First-principles data

- Zr₆TaRh₅ (Immm, no. 71): r²SCAN width of hyperbolic range 0.00 eV, mean interband ε2 from 800 to 2500 nm 54
- Zr₂Mn₂Ge₂C (I4/mmm, no. 139): r²SCAN (remark: metallic, and in good metals electrons carry most of the heat) bulk over shear modulus 1.46, longitudinal sound speed 5.70 km/s, transverse sound speed 3.41 km/s, mean sound speed 3.77 km/s, Debye temperature 450 K, minimum lattice thermal conductivity 1.1 W/(m K)